ZrS2 (zirconium disulfide), 2D slab, +4.8% in-plane uniaxial strain perpendicular to the shortest lattice vector / GFN1-xTB (tight binding) / strain energy 13.10 meV per atom / uniaxial stress as force per unit width (positive for tension) 2.076 N/m
Pb6S3SeTe2 [C2/m], +0.5% (100) biaxial strain / PBE / strain energy 0.414 meV per atom / avg. in-plane stress (+ = tension) 0.436 GPa
TaVN2 [P-6], shear strain of +3.6% between the [1-100] and [11-20] directions / PET-OMat-S (machine-learned potential) / strain energy 5.363 meV per atom / shear stress τ 4.577 GPa
MgAgAs-type TiPtGe, +1% (111) biaxial strain / PBE / strain energy 3.113 meV per atom / avg. in-plane stress (+ = tension) 2.733 GPa
Fe2CoPd2Ni [Amm2], -1.5% uniaxial strain parallel to [010] / EAM (force field) / strain energy 0.680 meV per atom / uniaxial stress (tension positive) -1.101 GPa
In3Ga3NAs5 [Pm], uniaxial [001] strain of +1.6%, laterally clamped / LDA / strain energy 2.516 meV per atom / uniaxial stress (tension positive) 2.215 GPa
hexagonal lanthana, -2.4% biaxial strain in (0001), no Poisson relaxation / PBE / strain energy 20.45 meV per atom / avg. in-plane stress (+ = tension) -8.594 GPa
Janus SnSSe [P3m1], +3.6% uniaxial strain along [11-20] / PET-MAD-S 1.6+D3(BJ) (machine-learned potential) / strain energy 8.745 meV per atom / uniaxial stress (tension positive) 3.059 GPa
TaNbO5 [Cm], -2.25% biaxial strain in (001), no Poisson relaxation / PET-MAD-S 1.6 (machine-learned potential) / strain energy 16.93 meV per atom / avg. in-plane stress (+ = tension) -7.141 GPa
IrCu3Al8 [C222], +3% biaxial strain in the (010) plane, other dimensions held / r2SCAN (remark: doubtful) / strain energy 21.93 meV per atom
WMo3S8 [Imm2], -0.5% biaxial strain in the (010) plane / GFN1-xTB (tight binding) (remark: doubtful: it relaxed to a cell whose proportions differ from the given one's by over 8%) / strain energy 0.531 meV per atom / avg. in-plane stress (+ = tension) -0.999 GPa
Sr2Pb2O3S [Fmm2], -1.6% (001) biaxial strain / rev-vdW-DF2 / strain energy 2.645 meV per atom / avg. in-plane stress (+ = tension) -1.138 GPa